compound & space group & system & method & remark & surface energy [J/m2] & experimental value \\
\hline
LaPd2Au(001) surface & Pmma & 20.5 Å film & HSE06 & doubtful: it includes the strain energy of another functional's geometry & 0.98 & - \\
Pd & Fm-3m & (111) surface, 8.9 Å film & PBEsol & - & 1.71 & Pd (fcc, Fm-3m): mean surface energy = 2.1 J/m² \\
AgBiSTe(100) surface & P4/nmm & 4.7 Å film & HSE06 & doubtful: it includes the strain energy of another functional's geometry & 0.11 & - \\
VAu(010) surface & P21/m & 4.1 Å film & HSE06 & doubtful: it includes the strain energy of another functional's geometry & 1.48 & - \\
IrRh2In4 & R-3m & (10-11) surface, 7.7 Å film & PBEsol & - & 1.44 & - \\
HfTaSi(001) surface & I4/mmm & 14.5 Å film & HSE06 & doubtful: it includes the strain energy of another functional's geometry & 2.11 & - \\
α-gallium oxide(0001) surface & R-3c & 4.5 Å film & LDA & - & 1.63 & - \\
ordered Hf0.25Zr0.5Ti0.25N(11-20) surface & P-6m2 & 4.6 Å film & HSE06 & doubtful: it includes the strain energy of another functional's geometry & 2.55 & - \\
LaPtPdGa2 & P4/nmm & (100) surface, 6.5 Å film & HSE06 & doubtful: it includes the strain energy of another functional's geometry & 1.17 & - \\
ThCuPO(100) surface & P4/nmm & 11.6 Å film & r²SCAN & - & 1.52 & - \\
La4Cu2O(100) surface & I4/mmm & 9.8 Å film & BLYP & doubtful: it includes the strain energy of another functional's geometry & 0.76 & - \\
ZrFe4Si2 & P42/mnm & (100) surface, 10.3 Å film & r²SCAN & doubtful & 2.35 & - \\